Computed values

amorphous InGaZnO4 with a low mass density of 5.53 g cm⁻³, In atom (neighbours O at 2.10, 2.12, 2.13 and 2.15 Å; nearest metal Ga at 3.08 Å; 2.22 Å from the defect) at an O vacancy holding one H (charge 0; as H on metal; the missing O was bonded to 2 In and 1 Ga; nearest metals In at 1.9 Å, Ga at 2.0 Å, In at 2.2 Å, Zn at 3.9 Å and Zn at 3.9 Å) | LAK on r2SCAN geometries (remark: a learned potential made the glass; this form is never the stable one in HSE06) | local s spin magnetization inside the PAW sphere 0.061 electrons | p-orbital spin population in the atom's PAW sphere 0.054 electrons | d-orbital spin population in the atom's PAW sphere 0.009 electrons